PET-OMAD-S (machine-learned potential) predicts that LaIrAl₆ (space group P4/mmm) has a lowest Γ-point phonon frequency excluding acoustic modes (imaginary reported as negative) of 41.53 cm⁻¹.
MACE-MPA-0 (machine-learned potential) gives erbium orthovanadate (space group I4₁/a) a lowest Γ-point phonon frequency excluding acoustic modes (imaginary reported as negative) of 102.1 cm⁻¹.
HSEsol gives NiPtBi2 (space group P-3m1) a lowest Γ-point phonon frequency excluding acoustic modes (imaginary reported as negative) of 95.57 cm⁻¹.
r2SCAN+D3(BJ)-ATM predicts that alpha-vanadium(V) oxide (space group Pmmn) has a lowest Γ-point phonon frequency excluding acoustic modes (imaginary reported as negative) of 65.05 cm⁻¹, a mean electronic dielectric constant ε∞ of 5.138 and a long-wavelength index of refraction (isotropic average) of 2.267. In the lab, V2O5 (Pmmn) shows an electronic permittivity of 4 and a refractive index of 2.42.